r2SCAN on r2SCAN+rVV10 geometries run on a-InGaZnO4 (6.9 OH/nm²), W atom (in F4W; bonded to 4 F, and to 2 O of the surface) of the adsorbed product of the step O-H* + O-WF5* → (O)2WF4* + HF (earlier: WF6 binds at O-H and loses F as HF), adsorbate coverage of 0.86 per nm² (remark: one small patch, and a learned potential made the glass; the surface is metastable, as it has a lower form; the product may have lower forms; less sure, as electrons probably drifted into a level that the hole pulls down) finished: atoms-in-molecules (AIM) charge on W with the core vacancy present and its charge counted = 3.10 e, increase in the adsorbate's Bader electron population with the core hole (an overestimate of the charge transfer) = 0.70
ωB97X-D3(BJ) run on the gas-phase protolysis Pt(CH3)2(cod) + HBr → Pt(CH3)(cod)Br + CH4, cod: 1,5-cyclooctadiene finished: S(products) − S(reactants) at 298 K and 1 bar = -3.4 J/(mol K), change in zero-point energy on reaction = 9.7 kJ/mol
transition-state theory with Eckart tunneling on ωB97M-V//ωB97X-D3(BJ) run on gas-phase silylation Hf(N(CH3)2)3Cp + Si2H6 → Hf(N(CH3)2)2(SiH3)Cp + SiH3N(CH3)2 (remark: not checked against measurements) finished: log10 per-collision reaction probability (HPL, 100 °C) = -19.2, log10 per-collision reaction probability (HPL, 200 °C) = -16.8, log10 per-collision reaction probability (HPL, 300 °C) = -15.2, log10 per-collision reaction probability (HPL, 400 °C) = -14.1
r2SCAN+rVV10 run on Ge(100)-(2×1), with one Cl on each dimer atom, after replacing 0.8 Cl per nm² by F, reaction Cl(surface) + HF(g) → F(surface) + HCl(g), 1.28 nm² cell (remark: this method missed its lab check on metals) finished: coverage-averaged reaction energy, 0 → this coverage = 0.34 eV
optB88-vdW//rev-vdW-DF2 run on reaction Si2H6* → SiH3SiH2* + H* on Si-terminated MnP-type RhSi(011) (axes b < a < c) precovered with 4.4 PF3 per nm², slab area 1.58 × 10⁻¹⁴ cm² per cell (remark: the same calculation in rev-vdW-DF2 missed its lab check on clean surfaces' barriers; any barrier to entering the layer is left out) finished: TS energy vs. gas-phase reactant = -0.21 eV
hybrid DFT (HSE06) run on O atom in an interstitial position near the boundary between orthorhombic Hf0.5Zr0.5O2(100) and amorphous SiO2, 4.4 Å deep in the amorphous SiO2 measured from interface #1, number of Si bonds 2 for charge 0 e and 2 for charge -2 e (remark: one site in one model; the defect moves or rebonds away from this site; its depth differs with its charge) finished: net spin magnetic moment in charge state -2 = 0.00 Bohr magnetons, minimum bond length at the O atom (O–Si bond), charge state -2 = 1.586 Å, IAO-based partial atomic charge on O at total charge -2 = -0.95 e
optB88-vdW//rev-vdW-DF2 run on adsorbed F atom on CoSi2(110) with mixed Co–Si termination (remark: the same calculation in rev-vdW-DF2 missed its lab check) finished: adsorption energy (negative values indicate binding) = -5.07 eV, ΔE_form (ref. HF(g) and H2(g)) = -1.28 eV
HSE06 on r2SCAN geometries run on amorphous In-Zn oxide (In:Zn = 1:1), Zn atom (neighbours O at 1.89, 2.00, 2.00 and 2.03 Å; nearest metal In at 3.01 Å; 2.49 Å from the defect) at interstitial H (charge +1; as a hydroxyl; nearest metals Zn at 2.5 Å, Zn at 2.5 Å, In at 2.7 Å, In at 3.0 Å and In at 3.0 Å) (remark: such values missed their lab check; a learned potential made the glass) finished: C_Q(⁶⁷Zn) = -22.4 MHz, EFG asymmetry parameter η = 0.31
HSE06 ΔSCF on r2SCAN geometries run on amorphous gallium zinc oxide with an atomic Ga:Zn ratio of 1:1, O atom (neighbours Ga at 1.80 Å (which has 4 O), Ga at 1.84 Å (4 O), Zn at 1.96 Å (4 O)), pristine, quenched model 5 (remark: not checked against measurements; a learned potential made the glass) finished: O 1s XPS binding energy shift vs. the mean over O atoms in the defect-free film = -0.08 eV
PBEsol on r2SCAN+rVV10 geometries run on Ti dopant on the Ga sublattice at the (21-30)-plane 180° domain wall in wurtzite GaN, IDB*-type boundary kinked every 2½ cells, advancing by displacement of its kinks, defect in the +1 charge state, 87 Å² of wall per defect (remark: not checked against measurements) finished: Eb of the pristine domain wall (same wall area) = 1.095 eV
r2SCAN+rVV10 run on Ti:HfO2 in the antipolar Pbca phase, 12.5 cation% Ti, polar-phase (001) in-plane lattice, ε∥ = -2%, this phase in its lowest-energy epitaxial orientation, single quasirandom Hf28Ti4O64 supercell finished: Ti effective coordination number = 6.4, average length of bonds to Ti = 2.041 Å, Hf effective coordination number = 6.8, average length of bonds to Hf = 2.130 Å, O effective coordination number = 3.4, average length of bonds to O = 2.114 Å
rev-vdW-DF2 run on NH3* → NH2* + H* on Rh(211) at a MeCp precoverage of 1.7 nm⁻², slab area 1.78 × 10⁻¹⁴ cm² per cell (remark: not checked against measurements; the layer has a lower arrangement that the search missed) finished: ΔEr (each adsorbed species calculated separately) = -0.56 eV
ωB97X-D3(BJ) run on gas-phase ligand exchange SiH2I2 + Al(N(CH3)2)3 → SiH2IN(CH3)2 + Al(N(CH3)2)2I finished: length of the reacting Si–I bond in the first reactant = 2.41 Å, Mayer bond order of the first reactant's reacting silicon–iodine bond = 1.18, Hirshfeld partial charge on the Si atom of the first reactant = 0.24 e, internuclear distance of the reacting Al–N bond in the second reactant = 1.78 Å, MBO of the reacting Al–N bond in reactant 2 = 1.11, Hirshfeld atomic charge q(Al) in the second reactant = 0.58 e
transition-state theory on rev-vdW-DF2//r2SCAN+rVV10 run on hydroxylated α-Al2O3(0001), with 15.3 bridging OH per nm², reaction O-GaEt2* + H2O → O-GaEt(OH)* + C2H6 (co-reactant's ligand exchange; following O-H* + GaEt3 → O-GaEt2* + C2H6; the grafted Ga is bonded to one O and one OH of the surface), simulation box cross-sectional area: 1.37 nm2 (remark: r2SCAN+rVV10 missed its lab check on barriers) finished: lg(r/s⁻¹) per vacant site for reaction from the gas phase at 100 °C and 1 Torr = -2.7, lg(r/s⁻¹) per vacant site for reaction from the gas phase at 200 °C and 1 Torr = -1.5, lg(r/s⁻¹) per vacant site for reaction from the gas phase at 300 °C and 1 Torr = -0.8, lg(r/s⁻¹) per vacant site for reaction from the gas phase at 400 °C and 1 Torr = -0.3, log10 of the rate constant (s⁻¹) for reaction from the adsorbed state at 100 °C = 0.4, log10 of the rate constant (s⁻¹) for reaction from the adsorbed state at 200 °C = 3.2
ωB97X-D3(BJ) run on an intermediate of the gas-phase ligand exchange NbCp(CO)4 + AlH3 → NbH(CO)4 + AlH2Cp, singlet, with both the old and the new bonds finished: separation of the aluminum and carbon atoms between which the reaction forms a bond = 2.12 Å, MBO(Al–C) for the bond formed during the reaction = 0.69
rev-vdW-DF2//r2SCAN+rVV10 run on clean Si(001)-2×1, strained by +1.5% in its plane, neutral Bi atom on Si's site, 2.44 nm² cell (remark: r2SCAN+rVV10 missed its lab check; the reference's carrier lies at the surface, so it depends on that one's depth) finished: E(layer 6) − E(layer 9) = -0.13 eV